{"compound": "Mg at the Σ3 (112)[1-10] symmetric tilt grain boundary (coherent twin) in bcc W", "system": "substituting for W, 1.36 solute atoms per nm²", "method": "LAK + Landauer transport", "remark": "the same calculation in r2SCAN missed its lab check on pure metals' clean boundaries; the functionals differ widely on the added resistance; may not be converged", "RA_doped − RA_clean [fΩ m²]": 0.33, "ASR (area-specific resistance) [fΩ m²]": 1.43, "mean reflection coefficient for electrons [%]": 51.2, "area-normalized Landauer conductance [×10¹⁵ S/m²]": 0.3570}